GaAlIn8As10 (space group #8), under uniaxial strain of -2% in the [010] direction
functional: DFT (r2SCAN)
calculated bandgap: 0.30 eV

GaFeCr2N (space group #123)
functional: hybrid DFT (HSE06)
calculated bandgap: 0.00 eV

ordered Tl2Se2.5Te0.5 (space group #87), at 1.5 gigapascals
functional: hybrid DFT (HSE06)
calculated bandgap: 0.00 eV

lanthanum tantalate (space group #88), at 20 gigapascals
functional: HSE12s
calculated bandgap: 6.29 eV

bismuth selenoiodide (space group #11), (100) biaxial strain, ε = +1%
functional: DD-RSH-CAM
calculated bandgap: 1.93 eV
lab value: unstrained BiSeI (SbSI type, Pnma): band gap 1.32 eV

Bi2Li2O2SSe (space group #99)
functional: r2SCAN+D3(BJ)
calculated bandgap: 1.74 eV

Cs2K4I5Br (space group Amm2)
functional: DFT (r2SCAN)
calculated bandgap: 4.43 eV

C5H5ClIAs (space group #11), at 2 gigapascals
functional: DD-RSH-CAM
calculated bandgap: 3.95 eV